{"compound": "Si(111):OH (1 ML, atop every top Si)", "system": "one impact of a neutral 25 eV Ar atom, incident along the normal, aimed at a point 0.1 Å from the highest Si atom, on a line that passes 0.70 Å from H 2.1 Å above the top and 0.18 Å from O 1.7 Å above the top, slab at 0 K, depths below the host's highest atom, negative above it", "method": "r²SCAN molecular dynamics", "remark": "one trajectory, not a mean", "increase in potential energy at t = 326.7 fs [eV]": 12.34}
{"compound": "bare monoclinic HfO2(-111)", "system": "one impact of a neutral 25 eV N atom, incident along the normal, on a line that passes 0.80 Å from O 1.2 Å below the top and 1.59 Å from Hf 1.2 Å below the top, slab at 0 K, depths below the host's highest atom, negative above it", "method": "r²SCAN molecular dynamics", "remark": "the total energy wasn't well conserved; one trajectory, not a mean", "increase in potential energy at t = 0.5 fs [eV]": -0.03, "increase in potential energy at t = 3.9 fs [eV]": -0.07, "increase in potential energy at t = 7.3 fs [eV]": -0.06, "increase in potential energy at t = 10.7 fs [eV]": 0.49, "increase in potential energy at t = 14.1 fs [eV]": 0.78, "increase in potential energy at t = 18.1 fs [eV]": 8.26}
{"compound": "fluorinated α-Al2O3(0001), with 15.3 bridging F per nm²", "system": "recoil ejection of AlF3 from the surface, kick along the outward normal to the group AlF3 as a whole with ligands that it shared with its neighbours, which has 3 Al-O and 3 F-Al bonds to the surface and whose Al lies 0.84 Å below the highest atom, 1.37 nm² cell at 0 K, one trajectory after a recoil of 6.572 eV", "method": "r²SCAN molecular dynamics", "remark": "may be off, as the trajectory didn't conserve energy well", "increase in potential energy at t = 15.09 fs [eV]": 2.38, "increase in potential energy at t = 37.54 fs [eV]": 4.36, "increase in potential energy at t = 79.54 fs [eV]": 5.49, "increase in potential energy at t = 145.54 fs [eV]": 5.53, "increase in potential energy at t = 223.53 fs [eV]": 5.79}
{"compound": "α-quartz SiO2(0001) with 9.7 geminal silanols per nm² after substituting Cl for 6.3 OH per nm²", "system": "one impact of a neutral 25 eV Ar atom, incident along the normal, on a line that passes 1.52 Å from Cl 0.7 Å above the top and 1.33 Å from O 2.2 Å below the top, slab at 0 K, depths below the host's highest atom, negative above it", "method": "r²SCAN molecular dynamics", "remark": "one trajectory, not a mean", "increase in potential energy at t = 39.4 fs [eV]": 5.14, "increase in potential energy at t = 46.9 fs [eV]": 5.34, "increase in potential energy at t = 57.4 fs [eV]": 10.15, "increase in potential energy at t = 99.4 fs [eV]": 16.14, "increase in potential energy at t = 259.9 fs [eV]": 10.79, "increase in potential energy at t = 393.4 fs [eV]": 7.04}
{"compound": "(110)-oriented molybdenum with 4.8 × 10¹⁴ sulfur atoms/cm² added to its bare surface", "system": "recoil ejection of Mo from the surface, kick along the outward normal to the Mo atom, which has 10 Mo-Mo and 1 Mo-S bonds to the surface and lies 1.83 Å below the highest atom, 0.84 nm² cell at 0 K, one trajectory after a recoil of 7.765 eV", "method": "r²SCAN molecular dynamics", "increase in potential energy at t = 14.6 fs [eV]": 1.05, "increase in potential energy at t = 27.32 fs [eV]": 1.99, "increase in potential energy at t = 44.01 fs [eV]": 2.74, "increase in potential energy at t = 62.56 fs [eV]": 3.73, "increase in potential energy at t = 80.07 fs [eV]": 4.66, "increase in potential energy at t = 104.26 fs [eV]": 5.54}
{"compound": "Si0.5Ge0.5(100)-(2×1) with one H per dimer atom and 3.3 Cl per nm² substituted for H", "system": "recoil ejection of SiCl from the surface, kick along the outward normal to the group SiCl as a whole, which has 3 Si-Ge bonds to the surface and whose Si lies 1.93 Å below the highest atom, 1.22 nm² cell at 0 K, one trajectory after a recoil of 8.046 eV", "method": "r²SCAN molecular dynamics", "increase in potential energy at t = 126.7 fs [eV]": 6.27, "increase in potential energy at t = 161.9 fs [eV]": 6.41, "increase in potential energy at t = 205.9 fs [eV]": 6.63}
{"compound": "bare TiN(100)", "system": "one impact of a neutral 5 eV H atom, incident along the normal, on a line that passes 1.08 Å from N at the top and 1.12 Å from Ti 0.2 Å below the top, slab at 0 K, depths below the host's highest atom, negative above it", "method": "r²SCAN molecular dynamics", "remark": "the total energy wasn't well conserved; one trajectory, not a mean; leaves out the loss to the electrons, which may be larger", "increase in potential energy at t = 13 fs [eV]": 3.93, "increase in potential energy at t = 15.2 fs [eV]": 1.03, "increase in potential energy at t = 19.7 fs [eV]": 0.07, "increase in potential energy at t = 22 fs [eV]": 0.22, "increase in potential energy at t = 24.3 fs [eV]": 0.27, "increase in potential energy at t = 28.9 fs [eV]": 0.67}